Calculated properties

With LAK on r²SCAN geometries, we obtain for an O atom (of a hydroxyl; neighbours Ga at 1.87 Å (which has 4 O), In at 2.21 Å (5 O); H at 0.978 Å; 0.98 Å from the defect) at interstitial H (charge -1; as a hydroxyl; nearest metals Ga at 2.5 Å, In at 2.7 Å, Ga at 3.2 Å, In at 3.2 Å and Ga at 3.5 Å) in amorphous In-Ga-Zn-O (In:Ga:Zn = 2:2:1) (remark: such values missed their lab check; a learned potential made the glass; it may ionize in a larger cell; metals trap two of the electrons, and in HSE06 such forms are almost never as stable as charge +1; includes a lasting rearrangement of the glass; the sign means little, as η is near 1) a C_Q(¹⁷O) of -6.02 MHz and an asymmetry η<sub>Q</sub> of the quadrupole coupling tensor of 0.84.
With r²SCAN + Kubo-Greenwood on PBEsol geometries, we obtain for Si randomly substituted for Ti in titanium mononitride (TiN) [Fm-3m, no. 225] (5.8 defects per 100 lattice sites, i.e. 12% of the Ti sublattice, static lattice, directionally averaged) (remark: not checked against measurements) a ρ<sub>res</sub> of 55.8 μΩ·cm and a residual resistivity per unit defect concentration of 9.7 μΩ cm per % of sites.
With rev-vdW-DF2, we obtain for the reaction Al(CH<sub>3</sub>)<sub>2</sub>* + TaF<sub>5</sub>* → Al(CH<sub>3</sub>)<sub>2</sub>F* + TaF<sub>4</sub>* on the Al-terminated Al<sub>3</sub>Ta(110) surface a Ta-F separation at the saddle point for the dissociating bond of 2.48 Å, a length of the forming Al-F bond in the transition state of 2.51 Å, a magnitude of the TS imaginary frequency with the slab atoms held fixed of 137 cm⁻¹, a net Bader charge of the adsorbate at the transition state of -2.44 e and a ZPE(TS) − ZPE(reactant state) of -0.01 eV.
Calculations on a Si dangling bond (backed by two Si and one Ge, a centre of the Pb family) near the interface of SiO<sub>2</sub> on Si<sub>0.5</sub>Ge<sub>0.5</sub>(001) pseudomorphic to Si (Si<sub>0.5</sub>Ge<sub>0.5</sub> side of interface 1, d = 0.9 Å) with HISS (remark: one site in one model; the same calculation in HSE06 failed its lab check on Si and SiC) yield a 0/-1 CTL relative to the Si<sub>0.5</sub>Ge<sub>0.5</sub> VBM of 0.62 eV.
With r2SCAN, we obtain for cleavage along a (111) plane doped with Os at Cu sites in copper (Cu) [Fm-3m, no. 225] (Os areal density 4.52 nm⁻², i.e. 1 per 4 in-plane primitive cells, uncharged cell, interlayer spacing 2.06 Å at the cut) a maximum local magnetic moment at a rigid opening of 0.9 Å of 0.76 μ_B, a maximum local magnetic moment at a rigid opening of 1.4 Å of 0.96 μ_B, a maximum local magnetic moment at a rigid opening of 2.2 Å of 1.07 μ_B and a maximum atomic moment m<sub>max</sub> in the large-separation limit of rigid cleavage of 1.10 μ_B.
With optB88-vdW//rev-vdW-DF2, we obtain for AlCl2I adsorbed on Al-terminated γ-TiAl(110) (remark: the same calculation in rev-vdW-DF2 missed its lab check on binding energies; some starts fell apart, so it may be short-lived) a harmonic Gibbs free energy of adsorption at 10 Pa and 200 °C of -0.75 eV, a harmonic Gibbs free energy of adsorption at 10 Pa and 300 °C of -0.48 eV and a harmonic Gibbs free energy of adsorption at 10 Pa and 400 °C of -0.21 eV.
With r²SCAN ΔSCF, we obtain for an O atom (neighbours Ga at 1.87 Å (which has 4 O), Ga at 1.88 Å (4 O), In at 2.15 Å (5 O); 1.97 Å from the defect) at an O vacancy (charge 0; the missing O was bonded to 3 In and 1 Ga; nearest metals In at 1.7 Å, In at 2.0 Å, Ga at 2.2 Å, In at 2.7 Å and Ga at 3.3 Å) in amorphous In-Ga-O with In:Ga = 2:1 (remark: not checked against measurements; a learned potential made the glass; includes a lasting rearrangement of the glass) an O 1s core-level binding energy shift relative to the O average in the defect-free film of 0.87 eV.
With rev-vdW-DF2, we obtain for Mo(111) slab with a CH<sub>3</sub>C adsorbate layer (lateral cell area: 1.2 nm²) a Φ(θ = 4.2 nm⁻²) of 3.33 eV, a mean Bader partial charge summed over each adsorbate, at 4.2 adsorbates per square nanometer of -1.06 e, a Φ(θ = 5.8 nm⁻²) of 2.95 eV, a mean Bader partial charge summed over each adsorbate, at 5.8 adsorbates per square nanometer of -1.06 e, a Φ(θ = 6.7 nm⁻²) of 3.05 eV and a mean Bader partial charge summed over each adsorbate, at 6.7 adsorbates per square nanometer of -1.00 e.
Calculations on one Mo atom on a free-standing trigonal-prismatic (1H) MoTe<sub>2</sub> monolayer lacking one Te atom in the upper face and the Te atom directly beneath it with rev-vdW-DF2 on r²SCAN+rVV10 geometries (remark: not checked against measurements; the top is a crossing of two electronic states; leaving the opening costs more) yield a ΔE‡ for passage through the sheet, relative to the landing site of 0.81 eV.
With transition-state theory on rev-vdW-DF2//r²SCAN+rVV10 (no better than guessing on published processes), we obtain for the initial uptake of MoO2Cl2 after the inhibitor pyridine (100 Pa; a full layer wherever it stays) on bare TiN(100) surface versus an amorphous HfO<sub>2</sub> surface with 6.7 OH per nm² (10 Pa precursor partial pressure) (remark: this method missed its lab check on sticking probabilities; first steps on ideal surfaces, not a film's selectivity; one patch of a glass that a learned potential made; the limits are for a further step that takes 1 s or no time; this approach missed its lab check on selectivity; uptake on TiN(100) is rough) a lower bound on log₁₀(r_TiN(100)/r_HfO<sub>2</sub>) at 250 °C of -7.7, a lower bound on log₁₀(r_TiN(100)/r_HfO<sub>2</sub>) at 400 °C of -9.9, a log10 of the TiN(100)/HfO<sub>2</sub> uptake rate ratio, upper limit, at 250 °C of -5.2 and a log10 of the TiN(100)/HfO<sub>2</sub> uptake rate ratio, upper limit, at 400 °C of -5.0.
With r²SCAN molecular dynamics, we obtain for one impact of a neutral 15 eV He atom on clean (100) surface of tungsten (normal impact, in-plane distance from the aim point 1.63 Å for outermost-layer W and 1.06 Å for W at depth 1.5 Å, sample at 0 K, depths referenced to the topmost host atom, negative outward) (remark: one trajectory, not a mean) a projectile KE after 16.3 fs of 5.88 eV, a projectile KE after 20 fs of 7.29 eV, a projectile KE after 23.6 fs of 1.40 eV, a projectile KE after 32.7 fs of 3.08 eV, a projectile KE after 69 fs of 1.65 eV and a projectile KE after 100.7 fs of 3.73 eV.
With PBEsol ΔSCF on r²SCAN+rVV10 geometries, we obtain for a surface Rh atom (bonded to 9 Rh, and to C of the adsorbate; 0.1 Å above the adsorbate-free surface's top heavy atom) beside the adsorbed product of the step ZnEt2 → ZnEt* + Et* on adsorbate-free Rh(111) (1.01 nm⁻² coverage) (remark: its lab check passed, but had no case like this; the product may have lower forms) a Rh 3d5/2 BE (vs. E<sub>F</sub>, one-point calibration to experiment) of 307.04 eV and a Rh 3d5/2 CLS relative to the substrate component of -0.17 eV.
Calculations on Ir on Ga's site in wurtzite GaN [P63mc] (net spin 0 μB at charge +2 and 1 μB at charge +1) with r2SCAN (remark: from an extrapolated curve; such barriers missed their lab check, and real ones can be far lower) yield a classical activation energy for electron capture at charge +2, from the CC diagram of 0.33 eV.
Calculations on (1-ethyl-1,4-cyclohexadiene)(ethylbenzene)ruthenium adsorbed on a full inhibitor layer of acetylacetone (enol) (bound by Hacac + NH2* → C5H7O2* + NH3; 3.4 per nm²) on amorphous Si<sub>3</sub>N<sub>4</sub> with surface densities of 4.3 NH<sub>2</sub> and 4.3 NH per nm² (slab cell with a surface area of 1.16 nm²) with r²SCAN+rVV10 (remark: crowded by its periodic images; one patch of a glass that a learned potential made; the slab has a lower form) yield a minimum molecule–inhibitor H–H distance of 2.02 Å, a Δz of the precursor's Ru from the undisturbed layer's top heavy atom, positive above it of 2.4 Å and a net Bader charge of the adsorbed molecule of 0.01 e.
Calculations on the gas-phase reaction CH3CH2OH + cyclo[OSiH2OSiH2OSiH2OSiH2] → CH3CH2OSiH2OSiH2OSiH2OSiH2OH (second reactant: a molecular model of a siloxane ring of four Si; surface modeled: silica) with ωB97M-V//ωB97X-D3(BJ) (remark: not checked against measurements) yield a ΔH‡(298 K) relative to separated reactants on the singlet surface of 85.8 kJ mol⁻¹.
Calculations on gaseous MoH(CO)3 (name: tricarbonylhydridomolybdenum) with r²SCAN-D4//ωB97X-D3(BJ) (remark: not checked against measurements) yield a vertical ionisation energy (VIE) of 8.32 eV, an AIE of 7.38 eV, a VEA of 2.25 eV, an adiabatic electron affinity E<sub>ea</sub> of 3.01 eV and a vertical detachment energy of the anion of 3.32 eV.
Calculations on interstitial Ti in diamond-cubic Ge [Fd-3m] (in its lowest form at each charge) with DD-r²SCAN yield a diagonal component of the isotropic elastic dipole tensor, P<sub>11</sub> = P<sub>22</sub> = P<sub>33</sub> (charge state +1, E<sub>F</sub> at VBM, positive for lattice expansion) of 6.4 eV.
Calculations on Lu-doped wurtzite AlN with Lu on 33.3% of cation sites ((0001) epitaxial film, +1% biaxial strain, alloy modeled by one Al<sub>32</sub>Lu<sub>16</sub>N<sub>48</sub> SQS) with r²SCAN+rVV10 (remark: not checked against measurements) yield a longitudinal sound velocity v<sub>33</sub>^D of 6.57 km/s.
With harmonic transition-state theory on RPBE//rev-vdW-DF2, we obtain for CH<sub>3</sub>OH* → CH<sub>3</sub>O* + H* on the Si-terminated CoSi<sub>2</sub>(111) surface a log10 of the forward rate constant in s⁻¹ at 200 °C of 9.7, a log10 of the forward rate constant in s⁻¹ at 300 °C of 10.2, a log10 of the forward rate constant in s⁻¹ at 400 °C of 10.6, a log10 k<sub>b</sub> (s⁻¹ per site, unit coverages) at 300 °C of 4.2 and a log10 γ at 300 °C, γ = reaction probability per gas-surface collision of -5.9.
Calculations on NbRh [Pmma, no. 51] with PBEsol + Boltzmann transport (remark: the same calculation in r2SCAN missed its lab check; the lattice has imaginary phonons at 295 K in one or more functionals; the mean free path is too short for Boltzmann transport to be reliable) yield an electron-phonon resistivity at 295 K along [100] of 49.2 μΩ·cm, a b-axis phonon-limited resistivity at 295 K of 31.6 μΩ·cm, a phonon-limited electrical resistivity along c at 295 K of 25.2 μΩ·cm and a ρ<sub>ph</sub>,avg at 295 K (average over directions) of 32.8 μΩ·cm.
Calculations on pyridine adsorbed on α-cristobalite SiO2(101) with 2.4 OSiMe3 and 2.4 OH per nm² (non-dissociative adsorption, θ = 0.61 nm⁻²) with RPBE-D3//r²SCAN+rVV10 (remark: not checked against measurements; one of several forms of this termination) yield an adsorbate binding energy E<sub>b</sub> (more negative = stronger binding) of -0.73 eV.
Calculations on the reaction Ru(tmm)(CO)3 → Ru(tmm)(CO)2* + CO* (Ru(tmm)(CO)3 = tricarbonyl(trimethylenemethane)ruthenium) on clean ruthenium (0001) surface (slab cell with a surface area of 1.01 nm²) with r²SCAN+rVV10 (remark: an unconfirmed saddle) yield a Ru–C separation at the saddle point for the bond that breaks of 2.16 Å and a lower bound on ν<sub>imag</sub> of the transition state of 38 cm⁻¹.
With r²SCAN + T-matrix and Boltzmann transport, we obtain for a Cu<sub>i</sub> center in zinc-blende GeSi (ordered model, q = +1, n<sub>def</sub> = 1×10²⁰ cm⁻³, without phonon-carrier scattering) (remark: this method missed its lab check on dopants that give free carriers; the real, disordered material conducts heat much less well; rough, as an atom is too loosely held to be harmonic) a lattice thermal conductivity at 300 K with defect scattering from force-constant changes only (defect mass neglected) of 82.2 W/m·K.
Calculations on paired Al and Ca vacancies in Al<sub>4</sub>Ca [I4/mmm, no. 139] with r2SCAN (remark: not checked against measurements) yield a binding energy of the complex for Al vacancy and Ca vacancy (energy cost of separating the pair) of -0.01 eV.
With r2SCAN, we obtain for an O atom (bonded to 1 Ga and 2 Zn at 1.87 to 2.03 Å) in a-InGaZnO<sub>4</sub> (cooling rate 3 K/ps) (quenched structure 4, no defects) (remark: such values missed their lab check; a learned potential made the glass) a C_Q(¹⁷O) of -1.34 MHz and an asymmetry η<sub>Q</sub> of the quadrupole coupling tensor of 0.74.
With B2GP-PLYP-D3(BJ)//ωB97X-D3(BJ), we obtain for the gas-phase ion-pair formation e⁻ + PH2(NHMe) → PH2⁻ + NHMe⁺ (rearranged) + e⁻ (remark: not checked against measurements) a thermochemical onset at 0 K of 7.84 eV.
With B2GP-PLYP-D3(BJ)//ωB97X-D3(BJ), we obtain for the gas-phase electron-impact dissociative ionization AgO + e⁻ → Ag⁺ + O + 2e⁻ (remark: not checked against measurements) a thermochemical onset at 0 K of 9.40 eV.
Calculations on the gas-phase dissociation tBuBr⁻ (in loosely held pieces) → tBu + Br⁻ (parent molecule: tert-butyl bromide) with ωB97M-V//ωB97X-D3(BJ) (remark: not checked against measurements) yield an energy of dissociation at 0 K of 0.28 eV.
With PBE0-D3(BJ)//ωB97X-D3(BJ), we obtain for the IrO<sub>2</sub> + O channel of gas-phase IrO<sub>3</sub> dissociation (remark: not checked against measurements) a 0 K bond dissociation energy of 4.39 eV.
With PBEsol, we obtain for the Σ27 (552)[1-10] symmetric tilt grain boundary in bcc Ta (remark: not checked against measurements; may depend on the cell's size) an interfacial work of separation of 4.38 J m⁻².
Calculations on the gas-phase dissociative ionization e⁻ + CF3CF2CH3 → CH3CF2⁺ + CF3 + 2 e⁻ (parent molecule: 1,1,1,2,2-pentafluoropropane) with CCSD(T)//ωB97X-D3(BJ) yield a thermochemical onset at 0 K of 11.92 eV.
With rev-vdW-DF2, we obtain for a 4-atom Ta cluster on the bare α-Al<sub>2</sub>O<sub>3</sub>(0001) surface (minimum-energy configuration found, non-reacted with the surface) (remark: the same calculation in r2SCAN+rVV10 missed its lab check; the flat form isn't level) a per-atom dissociation energy of the supported cluster into isolated adatoms of 2.04 eV, an energy to remove one atom from the cluster as an isolated adatom of 3.05 eV, an energy per atom relative to the bulk metal of 2.47 eV, a binding energy per atom relative to free atoms (positive = bound) of 5.79 eV and an E_2 + E_2 − E<sub>N</sub> (adsorbed clusters, N the total number of atoms) of 4.22 eV.